polar orthorhombic (Pca21) ZrO2 with La on 6.25% of the cation sites and Nb on 6.25% of the cation sites, (001) film at -2% biaxial strain, one quasi-random Zr28La2Nb2O64 cell, single domain, axis 1 the long one and 3 along the polarization as counted from fluorite by r²SCAN (remark: not checked against measurements) => piezoelectric constant d33,f of a clamped film (along its normal) -2.80 pm/V
zinc-blende SiGe (F-43m), interstitial H, an ordered alloy, charge +1, C3v symmetry, local vibrational mode: the highest of 3, an asymmetric Si-H-Ge stretch by r²SCAN => share of the mode's kinetic energy (on the defect's H) 0.99, angle of the motion from a ⟨111⟩ direction (for the defect's H) 0 degrees
MFM capacitor at 0 V (ferroelectric: tetragonal P4mm PbTiO3 (001), both electrodes: Cr (001)), 17 cation layers, TiO2-terminated, bcc Cr strained to match the film, abrupt interfaces, single domain by spin-polarized r²SCAN+rVV10 on geometries relaxed without spin (remark: the same calculation in r2SCAN+rVV10 missed its lab check; carriers spilled into the film in r2SCAN+rVV10, so barriers and fields reflect a pinned band edge, not the interface; includes any change in the interface's bonding) => change in the electron barrier on polarization switching (pointing away from the electrode minus toward it) 0.52 eV
solution equilibrium [Fe(H2O)6]^3+ + C2H3O3^- <=> [Fe(C2H3O3)(H2O)4]^2+ + 2 H2O with water as the solvent, ligand, in any protonation state: glycolate by ωB97M-V/SMD//B3LYP-D4 with 12 explicit outer waters (remark: this method missed its lab check; the method's mean absolute error on like measurements is 1.8 log units) => log10 of the binding constant at 25 °C 4.9, standard Gibbs energy of reaction at 25 °C -28.0 kJ/mol